DFT results

1. ordered In0.2Ga0.2Al0.6Sb (space group R3m), (0001)-plane biaxial strain: +3%: PET-OMat-S (machine-learned potential) energy relative to the unstrained cell 16.20 meV/atom, mean in-plane stress, positive in tension 2.637 GPa
2. ordered Hf0.5Ti0.5Rh3 (space group P4/mmm), (001)-plane biaxial strain: +1.2%: DFT-r2SCAN volume 14.7 Å³ per atom